Computed values

Q: What does transition-state theory on r²SCAN+rVV10 give for the etch step (*Si)2(*SiH)Ge(OH) + H2O(g) → (*Si)(*SiH)Ge(OH)2 + *SiH (H2O breaking the Ge-Si back bond) on hydrogen-passivated Si0.5Ge0.5(100)-2×1 surface with a single H bonded to every dimer atom (Ge site, starting coordination 1 O (1.81 Å) + 3 Si (2.40, 2.42, 2.46 Å), rupture of the 2.42 Å bond, lateral cell area 1.22 nm²) (remark: this method missed its lab check on barriers; one random arrangement of the alloy)?
A: The log10 of the rate of crossing the barrier in s⁻¹ (from the gas at 1 Torr, per free site, 25 °C) is -18.6, the log10 of the rate of crossing the barrier in s⁻¹ (from the gas at 1 Torr, per free site, 250 °C) is -9.9, the log10 of the rate of crossing the barrier in s⁻¹ (from the gas at 1 Torr, per free site, 600 °C) is -5.1, the log10 of the rate constant of crossing the barrier in s⁻¹ (from the adsorbed state, 25 °C) is -16.5, the log10 of the rate constant of crossing the barrier in s⁻¹ (from the adsorbed state, 250 °C) is -4.7 and the log10 of the rate constant of crossing the barrier in s⁻¹ (from the adsorbed state, 600 °C) is 1.6.

Task: estimate the r2SCAN result for a Ga atom (neighbours O at 1.80, 1.89, 1.90 and 1.91 Å; nearest metal Ga at 2.89 Å; 2.92 Å from the defect) at interstitial H (charge 0; as unbonded H; nearest metals Ga at 2.6 Å, Ga at 2.9 Å, Ga at 2.9 Å, Ga at 2.9 Å and Ga at 3.0 Å) in amorphous Ga2O3 (a-Ga2O3) (remark: a learned potential made the glass; the structure isn't a minimum in HSE06; this form is never the stable one in HSE06).
Answer: net s spin on the atom (in its PAW sphere) -0.001 electrons, net p spin on the atom (in its PAW sphere) -0.001 electrons and net d spin on the atom (in its PAW sphere) 0.000 electrons

Q: What does PBEsol on rescaled r²SCAN geometries give for a freestanding 0.78-nm-thick (001)-oriented thin film of moly disilicide (I4/mmm) (6 atomic planes, both surfaces ending in Si 1.29 Å above the adjacent Mo plane as cut) (remark: this method missed its lab check on elements' work functions)?
A: The work function is 4.48 eV.

Q: What does PBEsol on r²SCAN+rVV10 geometries give for a freestanding GaN thin film with (0001) orientation and 6 cation layers derived from the wurtzite structure (P63mc) (NH2⁻/H⁺ adsorbed on the positive/negative polar surface, 3 of each per 2×2 supercell of area 35 Å²) (remark: not checked against measurements)?
A: The surface energy (mean of both faces, relative to the crystal and free NH3 at 0 K) is 0.40 J/m², the energy relative to the bulk wurtzite (P63mc) phase and free NH3 at 0 K is 73.7 meV per cation and the energy change from the bare film (per pair of charges put on the faces, taking up NH3, negative if favorable) is -3.919 eV.

Task: estimate the PBEsol result for Ge-doped polar orthorhombic (Pca2_1) ZrO2 with Ge on 6.25% of the cation sites and uncompensated vacancies on 1.56% of the O sites (fully relaxed, single Zr30Ge2O63 SQS) (remark: not checked against measurements).
Answer: lattice constant a 5.271 Å, lattice constant b 5.039 Å and lattice constant c 5.075 Å

Task: estimate the B2GP-PLYP-D3(BJ)//ωB97X-D3(BJ) result for the gas-phase dissociative ionization e⁻ + MoCp(NH2) → Mo(NH2)⁺ + Cp + 2 e⁻ (remark: not checked against measurements).
Answer: thermochemical threshold energy at 0 K 10.86 eV

Task: estimate the r²SCAN ΔSCF on HSE06 geometries result for a Si atom (bonded to 3 Si at 2.37 to 2.39 Å; 3.8 Å from the defect's centre; 0.3 Å into the Si from the Si/SiO2 interface at the channel's lower face) at interstitial H (charge -1; 2.3 Å into the amorphous SiO2 from the SiO2/HfO2 interface nearest the channel's lower face) in a stack of HfO2/SiO2/(110) Si heterostructure (remark: atoms' shifts narrowly missed their lab check; one small model of the interface; a bond of the stack has broken; the frozen core made Si's shifts 12% too large in test molecules).
Answer: core-level Si 2p binding-energy shift (relative to the same atom without the defect) -1.47 eV

Task: estimate the rev-vdW-DF2//r²SCAN+rVV10 result for the etch step (*Si)3Si• + SF4(g) → (*Si)3SiF + SF3(g) (the dangling bond taking F from SF4) on (111) surface of silicon with one F atop every top-layer Si atom (cell area 1.15 nm²) (remark: r2SCAN+rVV10 missed its lab check on barriers; semilocal DFT tends to lower or remove radicals' barriers).
Answer: activation barrier (from the adsorbed state) 0.04 eV, transition-state energy (relative to the separated reactants) -0.26 eV, reverse barrier (from the adsorbed products) 1.53 eV and overall barrier (largest rise from any state to a later one, desorption included) 0.13 eV